DFT results

compound, space group, method, result
tetragonal Hf2NbCN2, "I4mm, no. 107", PBEsol, lattice constant a 3.171 Å; lattice constant c 13.51 Å; density 11.98 g/cm³; mean distance to the nearest neighbour 2.217 Å
orthorhombic HfWO5, "Pmc2_1, no. 26", rev-vdW-DF2, energy of formation -2.6 eV per atom